Calculations on Li2PbSnS2Se2 in C2 with TPSS (remark: doubtful) yield a hole mass (harmonic mean over directions) of 0.864 m_e.